{"formula": "an O vacancy near the interface of orthorhombic HfO2(100) on amorphous SiO2", "case": "5.8 Å into the orthorhombic HfO2 from interface 1, total charge 0, reaction: among the atoms of the O vacancy + H2, a step that breaks Hf-H and forms Hf-H and Hf-H", "xc": "HSE06", "remark": "one path at one site in one model; a more direct path may be much lower; a doubtful saddle; no saddle lies above both ends; not checked against measurements", "ΔE_TS vs. neutral site + H2(g) [eV]": -0.37}